{"compound": "scheelite-type strontium chromate(VI)", "system": "(001) facet, 12.3 Å film", "method": "MS1", "electron affinity (EA) [eV]": 4.4}
{"compound": "RaAgSF(100) slab", "space_group": "#129", "system": "4.3 Å film", "method": "r2SCAN meta-GGA", "electron affinity (EA) [eV]": 2.5}
{"compound": "BaPdO₃(100) slab", "space_group": "#12", "system": "19.5 Å film", "method": "r2SCAN meta-GGA", "electron affinity (EA) [eV]": 2.3}
{"compound": "In₃Se₂S₂(110) slab", "space_group": "#12", "system": "14.8 Å film", "method": "PBEsol+D3(BJ)", "electron affinity (EA) [eV]": 5.0}